Simulation summary

compound & space group & method & height above the crystal of the lowest other structure found, in a learned potential at its own relaxed structures [meV per atom] \\
\hline
U3P3S & R3c, rhombohedral & the learned potential PET-OMATPES & 85 \\
Ba3Sm4O9 & R3 & the learned potential PET-OMat & 40 \\
AuLuTe2 & P3m1, trigonal & the learned potential PET-MAD & -31 \\
(H3O)CoCl3 & R3c & the learned potential PET-OMATPES & -36 \\
CoK2H7 & Imm2, orthorhombic & the learned potential PET-OMATPES & -28 \\
U2SiB & Pmn2_1, orthorhombic & the learned potential PET-OMATPES & -8 \\
BeIn2I6 & P1 & the learned potential PET-MAD & 19 \\
PtXeF6 & P-1, triclinic & the learned potential PET-MAD & 21 \\
AuXeF7 & P1 & the learned potential PET-MAD & -1 \\
PtCo4P & P3m1, trigonal & the learned potential PET-OMATPES & -91 \\
MnLi2Se2 & Ibam, orthorhombic & the learned potential PET-OMATPES & -61 \\
K2FeBeH6 & P-3m1 & the learned potential PET-OMATPES & -2 \\
Ir3Zr5Hf & Fmmm, orthorhombic & the learned potential PET-MAD & 8 \\
Sm4Cs2O7 & R32, rhombohedral & the learned potential PET-OMat & -157 \\
MnRuAl & P3m1 & the learned potential PET-OMATPES & -10 \\